HSE run on Mn5Co6Si [Immm] (remark: doubtful: it includes the strain energy of another functional's geometry) finished: formation energy = -0.05 eV/atom
LDA run on La₃Co₂Ni₄ [C2/m, no. 12], Y_La defect (site 2 of 2), 1 in every 9 substituted finished: density of states within about 0.4 eV of the Fermi level = 0.956 states/eV per atom
r²SCAN+D3(BJ)-ATM run on SnPtO₄, neutral v_O defect (next to 2 Pt and 1 Sn) in a sheet, supercell of 36 atoms (remark: doubtful) finished: ionization energy = 7.49 eV
r²SCAN run on Hf₂TiMo₉ [Immm, no. 71] finished: density of states within about 0.4 eV of the Fermi level = 0.649 states/eV per atom, shear modulus (Hill average) = 84.15 GPa, Young's modulus (Hill average) = 223.6 GPa, energy of mixing from TiMo3 and HfMo3 in the Immm structure = 5.201 meV/atom, Poisson's ratio (Hill average) = 0.329, longitudinal speed of sound in a polycrystal = 5.548 km/s
HSE run on YZnGa₂ [P4/mmm, no. 123], neutral v_Y defect, supercell of 32 atoms finished: density of states within about 0.4 eV of the Fermi level = 0.319 states/eV per atom
r²SCAN run on HfTi₆Sn₄ [R3̄m, no. 166], neutral v_Hf defect, supercell of 44 atoms finished: largest shift of a host atom = 0.409 Å
r²SCAN+SOC run on Ir2Si [Pnma], Ga substituting for Si, 1 in 8 (remark: doubtful: it includes the strain energy of another functional's geometry) finished: substitution energy = 0.76 eV
HSE run on ilmenite-type ZnSnO3 [R-3], Zr substituting for Zn, 1 in 8 (remark: doubtful: it includes the strain energy of another functional's geometry) finished: substitution energy = -3.25 eV